hydroxylated (001) surface of anatase TiO2 with 4.7 terminal OH groups per nm², surface O atom (bonded to Ti, and to Al of the adsorbate; accepting an H bond from O; 0.1 Å below the adsorbate-free surface's top heavy atom) beside the adsorbed product of the step O-H* + AlMe3 → O-AlMe2* + CH4, coverage = 0.78/nm2 / HSE06 ΔSCF on r²SCAN+rVV10 geometries (remark: its lab check passed, but had no case like this; the real surface's full reconstruction is left out; the product may have lower forms) / O 1s binding energy (referenced to the vacuum level of the adsorbate-free surface, calibrated to one measured line): 535.60 eV / XPS chemical shift of O 1s from the substrate component: -0.15 eV
SiC in F-43m, F_i at the Si-terminated core of the 30° Shockley partial, Burgers vector 1/6⟨112⟩, line along ⟨110⟩, glide plane (111), core structure: glide set, with its core atoms paired along the line, one defect per 12.3 Å of line / dielectric-dependent r²SCAN hybrid on r²SCAN geometries (remark: the same calculation in r2SCAN missed its lab check in Si) / dislocation binding energy of the defect with charge +1, positive if attractive: 3.76 eV